Calculated properties

formula	system	method	remark	Cartesian interatomic force constant along the bond [eV/Å²]	relative weight of the specified vibration in the band [%]
(10-10) face of AlN whose topmost Al atoms each carry one NH<sub>2</sub> and whose topmost N atoms each carry one H	band of the antisymmetric C-H stretch of CH3 bonded to N (mixed with the C-H stretch of CH3 bonded to N; the lower in wavenumber of 2 such; 5 modes per cell) at the reacting site after the step N-H* + Hf(NMe2)4 → N-Hf(NMe2)3* + HNMe2, in-plane cell area of 0.9 nm²	r2SCAN+rVV10	noisy force constants; the product may have lower forms	26.4	80
amorphous SiO2 with 4.1 OH per nm²	band of the antisymmetric Si-C stretch of CH3 bonded to Si (mixed with the rock of CH3 bonded to Si; skeletal bend at Si bonded to two C, N and O; one mode per cell) at the reacting site after the step O-H* + SiMe3(NMe2) → O-SiMe2(NMe2)* + CH4, 1.5 nm² cell	r2SCAN+rVV10	one small patch, and a learned potential made the glass; noisy force constants; the product may have lower forms	15.9	37